{"formula": "Mo4S3O5", "case": "isolated sheet", "xc": "DFT-PBE", "remark": "doubtful", "ionization energy [eV]": 5.5}
{"formula": "VTeSe", "case": "isolated sheet", "xc": "DFT-PBE", "remark": "doubtful", "ionization energy [eV]": 5.0}
{"formula": "GeBiSbTe4", "case": "isolated sheet, uniaxial strain of -1% in the sheet plane, transverse to the shortest primitive vector", "xc": "DFT (LDA)", "remark": "doubtful", "ionization energy [eV]": 5.5}
{"formula": "Sb2Se2Te", "case": "sheet", "xc": "HSEsol", "ionization energy [eV]": 5.8}